Simulation summary

crystal, space group, case, method, remark, smallest-magnitude principal value of the ¹⁴N hyperfine tensor [MHz], nitrogen-14 hyperfine interaction tensor eigenvalue with the middle absolute value [MHz], A(¹⁴N) principal value (largest in magnitude) [MHz], core-polarization contribution to the ¹⁴N isotropic hyperfine coupling constant [MHz]
BN, F-43m, "vacancy of B next to interstitial H, charge +1, spin 3/2, about C3v symmetry, nucleus: N with 4 B at 1.57 Å, 2.41 Å from the atom with the most spin, mean of 3 alike", HSE, a state with opposed spins is lower; not HSE06's ground state, 1.29, 1.32, 5.25, -1.22
wurtzite AlN, -, "substitutional B impurity at the Al site adjacent to a N self-interstitial (B_{Al}–N_{i}), charge 0, spin 1/2, about Cs symmetry, nucleus: N with 1 N at 1.36 Å, 1 B at 1.51 Å and 3 Al at 2.07 to 2.29 Å, part of the defect and with the most spin", HSE, -, -7.10, -8.06, 86.6, -31.0